Computed values

Crystal  Space group  Theory  Result
Ca2Cu4Zn3Ga  P-4m2  DFT (r2SCAN)  unscreened Drude plasma frequency ħω_p 5.79 eV; minimum unscreened plasma energy over polarizations 4.75 eV; lowest bulk plasmon energy 11.65 eV; Q_LSP (−ε′/ε″) at 633 nm 2.0; total solar absorptance of an opaque surface 20 %; visible transmittance T_vis at a film thickness of 10 nm 36 %
Ta4SnB3  P63/mmc  DFT (r2SCAN)  unscreened Drude plasma frequency ħω_p 3.85 eV; minimum unscreened plasma energy over polarizations 3.10 eV; lowest bulk plasmon energy 20.66 eV; total solar absorptance of an opaque surface 46 %; visible transmittance T_vis at a film thickness of 10 nm 22 %; spectral extent of optical hyperbolicity 0.00 eV
Ca2Ni3GaGe4  P-4m2  DFT (r2SCAN)  unscreened Drude plasma frequency ħω_p 4.89 eV; minimum unscreened plasma energy over polarizations 3.91 eV; lowest bulk plasmon energy 15.18 eV; Q_LSP (−ε′/ε″) at 633 nm 0.09; total solar absorptance of an opaque surface 41 %; visible transmittance T_vis at a film thickness of 10 nm 37 %
RuPtP  Pnma  DFT (r2SCAN)  unscreened Drude plasma frequency ħω_p 4.89 eV; minimum unscreened plasma energy over polarizations 4.49 eV; lowest bulk plasmon energy 21.96 eV; total solar absorptance of an opaque surface 43 %; visible transmittance T_vis at a film thickness of 10 nm 26 %; spectral extent of optical hyperbolicity 0.00 eV
CaIr2P  I41/amd  DFT (r2SCAN)  unscreened Drude plasma frequency ħω_p 1.67 eV; minimum unscreened plasma energy over polarizations 1.60 eV; lowest bulk plasmon energy 18.26 eV; total solar absorptance of an opaque surface 46 %; visible transmittance T_vis at a film thickness of 10 nm 20 %; spectral extent of optical hyperbolicity 0.00 eV
Nb₅Sb  Cmmm  DFT (r2SCAN)  unscreened Drude plasma frequency ħω_p 3.65 eV; minimum unscreened plasma energy over polarizations 3.24 eV; lowest bulk plasmon energy 20.21 eV; Q_LSP (−ε′/ε″) at 633 nm 0.17; total solar absorptance of an opaque surface 39 %; visible transmittance T_vis at a film thickness of 10 nm 20 %
Zr₅NbRu₆  Immm  DFT (r2SCAN)  unscreened Drude plasma frequency ħω_p 4.45 eV; minimum unscreened plasma energy over polarizations 4.33 eV; lowest bulk plasmon energy 11.69 eV; total solar absorptance of an opaque surface 44 %; visible transmittance T_vis at a film thickness of 10 nm 19 %; spectral extent of optical hyperbolicity 0.00 eV
Rh₅SnAs  P4/mmm  DFT (r2SCAN)  unscreened Drude plasma frequency ħω_p 4.42 eV; minimum unscreened plasma energy over polarizations 4.33 eV; lowest bulk plasmon energy 20.70 eV; Q_LSP (−ε′/ε″) at 633 nm 0.05; total solar absorptance of an opaque surface 36 %; visible transmittance T_vis at a film thickness of 10 nm 16 %
Sb4PTe7  P-3m1  r2SCAN+rVV10  unscreened Drude plasma frequency ħω_p 2.00 eV; minimum unscreened plasma energy over polarizations 1.29 eV; lowest bulk plasmon energy 16.80 eV; Q_LSP (−ε′/ε″) at 633 nm 0.43; total solar absorptance of an opaque surface 27 %; visible transmittance T_vis at a film thickness of 10 nm 9 %
Ti₃IrAl₂N  Fd3̄m  DFT (r2SCAN)  unscreened Drude plasma frequency ħω_p 2.39 eV; lowest bulk plasmon energy 19.23 eV; Q_LSP (−ε′/ε″) at 633 nm 0.16; total solar absorptance of an opaque surface 43 %; visible transmittance T_vis at a film thickness of 10 nm 29 %; mean interband ε″ (800–2500 nm) 42
Sc₄P₃  R3̄m  DFT (r2SCAN)  unscreened Drude plasma frequency ħω_p 2.44 eV; minimum unscreened plasma energy over polarizations 0.99 eV; lowest bulk plasmon energy 16.85 eV; total solar absorptance of an opaque surface 55 %; visible transmittance T_vis at a film thickness of 10 nm 47 %; spectral extent of optical hyperbolicity 0.09 eV
WRuB  Pnma  DFT (r2SCAN)  unscreened Drude plasma frequency ħω_p 4.06 eV; minimum unscreened plasma energy over polarizations 2.44 eV; total solar absorptance of an opaque surface 42 %; visible transmittance T_vis at a film thickness of 10 nm 16 %; spectral extent of optical hyperbolicity 0.00 eV; mean interband ε″ (800–2500 nm) 38